First-principles data

Bi3Sc3Cd3SeS2 (Cm) / DFT (r2SCAN) / energy of formation: -0.64 eV/atom
Ga2Cu2ZrY (P-6m2) / PET-MAD-S 1.6 (machine-learned potential) / elastic constant C44: 62.48 GPa / Poisson's ratio (Hill average): 0.242 / longitudinal speed of sound in a polycrystal: 4.982 km/s / transverse speed of sound in a polycrystal: 2.905 km/s / elastic Debye temperature: 367.1 K
In2OsTi (F-43m) / hybrid DFT (HSE06) (remark: doubtful: it includes the strain energy of another functional's geometry) / energy of formation: 0.06 eV/atom
AlScN2 (Pmmm) / DFT (PBEsol) / elastic Debye temperature: 975.6 K
GaZnTaSi (I-4m2) / MACE-MPA-0 (machine-learned potential) / elastic constant C44: 65.28 GPa / Poisson's ratio (Hill average): 0.274 / longitudinal speed of sound in a polycrystal: 4.958 km/s / transverse speed of sound in a polycrystal: 2.765 km/s / elastic Debye temperature: 372.4 K
M'-YTaO4 (P2/c), +1% biaxial strain in the (100) plane / DFT (r2SCAN) / energy relative to the unstrained cell: 2.093 meV/atom / mean in-plane stress, positive in tension: 2.690 GPa
Al4RhCaSi2 (P4/mmm) / DFT (r2SCAN) / volume: 17.8 Å³/atom
hafnium(IV) telluride (P6_3mc), at a pressure of 6 GPa / r2SCAN+D3(BJ) / lattice constant a: 3.810 Å / lattice constant c: 12.87 Å / density: 8.906 g/cm³ / mean distance to the nearest neighbour: 2.826 Å / shortest distance from Hf to its first shell of neighbours: 2.822 Å / longest distance from Hf to its first shell of neighbours: 2.834 Å